## In2Ni [I4/mcm, #140], cobalt at the nickel position, sublattice concentration 1/8
PET-OMat-S (machine-learned potential) results
substitution energy: 0.39 eV

## Ni4GeSi3 [R3], Al substituting for Ge, 1 in 4
PET-OMAD-S (machine-learned potential) results
substitution energy: -1.31 eV

## CdPbS2 [R-3m, #166], bismuth at the lead position, sublattice concentration 1/7
rSCAN results
remark: doubtful: it includes the strain energy of another functional's geometry
substitution energy: 1.50 eV

## Ga5Pd [I4/mcm, #140], lead at the gallium position (2-fold site), sublattice concentration 1/20
r²SCAN results
substitution energy: 1.36 eV

## InGaO3 [R32], Zr substituting for In, 1 in 8
GGA-PBE results
substitution energy: -4.20 eV

## InSc3N4 [R-3m, #166], germanium at the indium position, sublattice concentration 1/4
GGA-PBEsol results
substitution energy: 0.47 eV

## Al3GaN4 [Pm, #6], silicon at the aluminum position (site 1 of 3), sublattice concentration 1/12
r2SCAN+D4 results
remark: doubtful: it includes the strain energy of another functional's geometry
substitution energy: 3.39 eV

## GaSc3N4 [R-3m, #166], germanium at the gallium position, sublattice concentration 1/4
LDA results
remark: doubtful: it includes the strain energy of another functional's geometry
substitution energy: 0.71 eV

## alpha-Sn [Fd-3m], Ga substituting for Sn, 1 in 32
LDA results
remark: doubtful
substitution energy: -0.03 eV

## Al2MgSiO6 [P-3m1, #164], indium at the magnesium position, sublattice concentration 1/4
PBE+D3(BJ) results
substitution energy: 4.55 eV

## Ga2MgGeN4 [I-4, #82], zinc at the gallium position (site 2 of 2), sublattice concentration 1/10
vdW-DF-cx results
remark: doubtful: it includes the strain energy of another functional's geometry
substitution energy: 2.27 eV

## GeSi5N8 [Pm], C substituting for N (site 6 of 8), 1 in 24
PBE+D3(BJ) results
remark: doubtful: it includes the strain energy of another functional's geometry
substitution energy: 3.44 eV